Calculations on ThPo2Br2(001) surface (#12) (6.7 Å film) with HSEsol yield a computed Eg (direct) of 1.680 eV. With HSE06, we obtain for the (100) surface of KLi2SbSe4 (I-42m) (3.5 Å film) a computed Eg (direct) of 2.856 eV. Calculations on Ge2O3 (R-3) with rev-vdW-DF2 yield a computed Eg (direct) of 3.414 eV. Calculations on Cd2SeTe (#8) with MS-B86bl yield a computed Eg (direct) of 0.721 eV. Calculations on In3As2Sb(110) surface (#36) (8.6 Å film) with HISS+SOC yield a computed Eg (direct) of 1.706 eV. With r2SCAN, we obtain for the (001) facet of lead cadmium sulfide (Pb2CdS3) (#71) (18.2 Å film) a computed Eg (direct) of 1.194 eV. Calculations on a 2D slab of tin mercury selenide (SnHgSe2) (#160) (3 layers) with HSE06 (remark: doubtful: the run may have ended in a false, metastable or unconverged electronic or spin state) yield a computed Eg (direct) of 0.427 eV. Calculations on GaSiO3 (#162) with HSEsol yield a computed Eg (direct) of 5.326 eV. Calculations on a 2D slab of strontium calcium iodide (Sr2CaI6) (#12) (2 layers) with HSE06+D3 yield a computed Eg (direct) of 5.045 eV. When In2S3 (β, I41/amd) is measured, the smallest direct gap is 2.03 eV (300 K, optical). Calculations on In2S3 (Cm) with HSE06+D3 yield a computed Eg (direct) of 2.522 eV. Calculations on Ag2CaGeF8 (#65) with r2SCAN+SOC yield a computed Eg (direct) of 2.280 eV. With OFR2, we obtain for magnesium zirconate(11-20) surface (#148) (8.0 Å film) a computed Eg (direct) of 3.734 eV.